First-principles data

Task: estimate the HISS result for interstitial H in the near-interface region of the SiO₂/GaN(11̄00) system (3.3 Å deep in the amorphous SiO₂ measured from interface #1, number of bonds: 1 to O for charge +1 e, 1 to Si for charge -1 e) (remark: one site in one model; a metastable level in HSE06; the same calculation in HSE06 missed its lab check).
Answer: trap energy E_T − E_V for the 0/-1 transition, with respect to the GaN valence band 2.04 eV